| formula | space group | case | theory | magnetic moment of the vanadium atom in the minimum-energy configuration [μ_B] | relaxation volume Ω_rel of the lowest-energy state [Å³] | minimum V-B distance in the ground state [angstrom] |
|---|---|---|---|---|---|---|
| HfB2 | P6/mmm | V migration by the interstitial mechanism | r2SCAN | 0 | 27.5 | 1.90 |